Computed values

We ran PET-OMat-S (machine-learned potential) on Au5Ag3Sn8 (space group #164) and found that its bulk modulus is 64 GPa.

We ran Stillinger-Weber (force field) on Zn5HgSTe5 (space group Cm) and found that its bulk modulus is 63 GPa.